formula, space group, system, method, remark, result
monoclinic Ru2Ag3Cu3, "C2/m, no. 12", -, DFT (PBEsol), -, density of electronic states g(E) within roughly 0.4 eV on either side of the Fermi level 0.745 states/eV per atom
cubic ZrZn3, "Pm-3m, no. 221", "W(Zr) center, 1/8 substitution", HSEsol, -, density of electronic states g(E) within roughly 0.4 eV on either side of the Fermi level 0.465 states/eV per atom
trigonal Co3Pd2, "P3m1, no. 156", "Ag(Pd) center (site 2 of 4), 8.33% Ag doping", OFR2, -, density of electronic states g(E) within roughly 0.4 eV on either side of the Fermi level 0.930 states/eV per atom; spin polarization P close to the Fermi level -65.23 %; net spin magnetic moment per cell 35.82 Bohr magnetons; highest spin magnetic moment among all atomic sites 1.989 Bohr magnetons
beta1-trinickel silicide, -, "Sb(Si) center, 1/8 substitution", r2SCAN meta-GGA, -, density of electronic states g(E) within roughly 0.4 eV on either side of the Fermi level 0.572 states/eV per atom
trigonal AISe (AgInSe2), "P3m1, no. 156", "Cl(Se) center (next to 3 Ag and 1 In), 1/18 substitution", DFT (PBEsol), -, density of electronic states g(E) within roughly 0.4 eV on either side of the Fermi level 0.195 states/eV per atom
cubic ytterbium monoarsenide (YbAs), "Fm-3m, no. 225", "Ti(Yb) center, 1/16 substitution", SOGGA, -, density of electronic states g(E) within roughly 0.4 eV on either side of the Fermi level 0.199 states/eV per atom
hexagonal Mg6PtGa2, "P-62m, no. 189", -, r2SCAN meta-GGA, -, density of electronic states g(E) within roughly 0.4 eV on either side of the Fermi level 0.333 states/eV per atom
tetragonal BaCuGa3, "I4mm, no. 107", "neutral O(i) center, 25-atom supercell", HSE06 hybrid DFT, -, density of electronic states g(E) within roughly 0.4 eV on either side of the Fermi level 0.346 states/eV per atom
cubic Pt6Pd2B, "Fm-3m, no. 225", "Zn(Pt) center, 1/24 substitution", r2SCAN meta-GGA, -, density of electronic states g(E) within roughly 0.4 eV on either side of the Fermi level 1.072 states/eV per atom
D0c Pt3Al, -, "Sb(Al) center, 1/8 substitution", sX-LDA, -, density of electronic states g(E) within roughly 0.4 eV on either side of the Fermi level 0.413 states/eV per atom
Mg2Sn5, P4/mbm, "Pb substituting for Sn (site 1 of 2), 10% Pb", HSE12, doubtful, density of electronic states g(E) within roughly 0.4 eV on either side of the Fermi level 0.372 states/eV per atom
rhombohedral Ba2NiCu, "R3m, no. 160", "neutral Cu(Ni) center, 28-atom supercell", MS-PBEl, -, density of electronic states g(E) within roughly 0.4 eV on either side of the Fermi level 0.829 states/eV per atom
cubic Cr2FeAl, "F-43m, no. 216", "neutral V(Cr) center (next to 4 Cr and 4 Fe), 32-atom supercell", BLYP, doubtful, density of electronic states g(E) within roughly 0.4 eV on either side of the Fermi level 0.938 states/eV per atom; spin polarization P close to the Fermi level -48.81 %; net spin magnetic moment per cell 13.32 Bohr magnetons; highest spin magnetic moment among all atomic sites 1.812 Bohr magnetons
tetragonal Zr3RuRh2, "P4/mmm, no. 123", -, DFT-LDA, -, density of electronic states g(E) within roughly 0.4 eV on either side of the Fermi level 0.813 states/eV per atom
orthorhombic Mn2PtAg, "F222, no. 22", -, DFT (PBEsol), -, density of electronic states g(E) within roughly 0.4 eV on either side of the Fermi level 0.650 states/eV per atom; spin polarization P close to the Fermi level -30.52 %; Voigt–Reuss–Hill shear modulus 55.45 GPa; isotropic Young's modulus in the Voigt–Reuss–Hill (VRH) scheme 147.4 GPa; highest spin magnetic moment among all atomic sites 3.777 Bohr magnetons; Poisson's ratio (Hill) 0.329
orthorhombic ScTeSe, "Cmcm, no. 63", -, DFT-LDA, -, density of electronic states g(E) within roughly 0.4 eV on either side of the Fermi level 0.300 states/eV per atom